{"compound": "CoAl", "space_group": "Pm-3m", "system": "tensile axis ∥ [100], all other σij = 0", "method": "r2SCAN meta-GGA", "remark": "run without spin, though a magnetic state lies lower at the highest stress; past the first instability in r2SCAN", "spacing of the Co-Co neighbours stretched most by the load at 27.5% strain in tension [angstrom]": 3.595, "spacing of the Co-Co neighbours stretched most by the load at 30% strain in tension [angstrom]": 3.666, "spacing of the Co-Co neighbours stretched most by the load at 32.5% strain in tension [angstrom]": 3.736, "spacing of the Co-Co neighbours stretched most by the load at 35% strain in tension [angstrom]": 3.807, "spacing of the Co-Co neighbours stretched most by the load at 37.5% strain in tension [angstrom]": 3.877, "spacing of the Co-Co neighbours stretched most by the load at 40% strain in tension [angstrom]": 3.948}